Simulation summary

Q: What does ωB97M-V/SMD//B3LYP-D4 give for the transition state in the aqueous cleavage of the In-O bond of [In(OH)3-OSi(OH)3]⁻ (a cluster model of a silicate of In) by OH⁻ (3 further explicit waters, etchant at 1 mol/L, hydrolysis; at this point: In-O breaks) (remark: continuum solvation is poor at so high a charge)?
A: The In-O WBO (bond to leaving group) is 0.08, the net atomic charge of the indium centre from intrinsic atomic orbitals is 1.56 e and the IAO atomic charge on the departing O atom is -1.07 e.

Task: estimate the ωB97M-V/SMD//B3LYP-D4 result for the third transition state in the aqueous cleavage of the In-O bond of In(OH)2(H2O)-OSn(OH)3 (a cluster model of an oxide of In, Ga, Zn or Sn, such as IGZO or ITO) by H2O2 (keeping its O-O bond) (3 further explicit waters, etchant at 1 mol/L, a path on which the metal first binds the new group; at this point: In-O breaks).
Answer: In-O WBO (bond to leaving group) 0.09, net atomic charge of the indium centre from intrinsic atomic orbitals 1.59 e and IAO atomic charge on the departing O atom -0.89 e

Task: estimate the ωB97M-V/SMD//B3LYP-D4 result for the second transition state in the aqueous cleavage of the In-O bond of In(OH)2(H2O)-OSn(OH)3 (a cluster model of an oxide of In, Ga, Zn or Sn, such as IGZO or ITO) by HF2⁻ (3 further explicit waters, etchant at 1 mol/L, a path on which the metal first binds the new group; at this point: In-F forms).
Answer: In-O WBO (bond to leaving group) 0.39, net atomic charge of the indium centre from intrinsic atomic orbitals 1.61 e, IAO atomic charge on the departing O atom -0.89 e and Wiberg bond order of the In–F bond being formed 0.10

Task: estimate the ωB97M-V/SMD//B3LYP-D4 result for the second transition state in the aqueous cleavage of the In-O bond of In(OH)2(H2O)-OZn(OH)(H2O)2 (a cluster model of an oxide of In, Ga, Zn or Sn, such as IGZO or ITO) by H2O2 (keeping its O-O bond) (3 further explicit waters, etchant at 1 mol/L, a path on which the metal first binds the new group; at this point: H transfer).
Answer: In-O WBO (bond to leaving group) 0.38, net atomic charge of the indium centre from intrinsic atomic orbitals 1.54 e and IAO atomic charge on the departing O atom -1.02 e

Q: What does ωB97M-V/SMD//B3LYP-D4 give for the transition state in the aqueous cleavage of the In-O bond of InF2(H2O)-OIn(OH)2(H2O) (a cluster model of In2O3) by water (3 further explicit waters, in pure water, hydrolysis; at this point: In-O breaks)?
A: The In-O WBO (bond to leaving group) is 0.07, the net atomic charge of the indium centre from intrinsic atomic orbitals is 1.68 e and the IAO atomic charge on the departing O atom is -0.92 e.

Task: estimate the ωB97M-V/SMD//B3LYP-D4 result for TS2 for In–O cleavage in In(OH)F(H2O)-OIn(OH)2(H2O) (In2O3 cluster model) by F⁻ in water (3 further explicit waters, etchant at 1 mol/L, a path on which the metal first binds the new group; at this point: In-O breaks).
Answer: In-O WBO (bond to leaving group) 0.07, net atomic charge of the indium centre from intrinsic atomic orbitals 1.61 e and IAO atomic charge on the departing O atom -1.00 e

Task: estimate the ωB97M-V/SMD//B3LYP-D4 result for the In2O3 cluster model In(OH)F(H2O)-OIn(OH)2(H2O) in the intermediate state of its In–O bond-breaking reaction with H3PO4 in water (3 further explicit waters, etchant at 1 mol/L, a path on which the metal first binds the new group; at this point: with the bond whole and a new group other than water on the metal).
Answer: In-O WBO (bond to leaving group) 0.38, net atomic charge of the indium centre from intrinsic atomic orbitals 1.61 e and IAO atomic charge on the departing O atom -0.90 e

Q: What does ωB97M-V/SMD//B3LYP-D4 give for the TS1 structure for attack of HCl on In(OH)2(H2O)-OIn(OH)2(H2O) (a molecular model of In2O3) leading to In–O cleavage in water (3 further explicit waters, etchant at 1 mol/L, its parts already together, a path on which the metal first binds the new group; at this point: In-Cl forms)?
A: The In-O WBO (bond to leaving group) is 0.41, the net atomic charge of the indium centre from intrinsic atomic orbitals is 1.59 e, the IAO atomic charge on the departing O atom is -0.90 e and the Wiberg bond order of the In–Cl bond being formed is 0.18.

Q: What does ωB97M-V/SMD//B3LYP-D4 give for the second intermediate in the aqueous cleavage of the In-O bond of In(OH)2(H2O)-OIn(OH)2(H2O) (a cluster model of In2O3) by H2O2 (keeping its O-O bond) (3 further explicit waters, etchant at 1 mol/L, a path on which the metal first binds the new group; at this point: with the bond whole and a new group other than water on the metal)?
A: The In-O WBO (bond to leaving group) is 0.35, the net atomic charge of the indium centre from intrinsic atomic orbitals is 1.56 e and the IAO atomic charge on the departing O atom is -0.91 e.

Task: estimate the ωB97M-V/SMD//B3LYP-D4 result for the transition state in the aqueous cleavage of the In-O bond of In(OH)F(H2O)-OIn(OH)2(H2O) (a cluster model of In2O3) by water (3 further explicit waters, in pure water, hydrolysis; at this point: In-O breaks).
Answer: In-O WBO (bond to leaving group) 0.09, net atomic charge of the indium centre from intrinsic atomic orbitals 1.64 e and IAO atomic charge on the departing O atom -0.92 e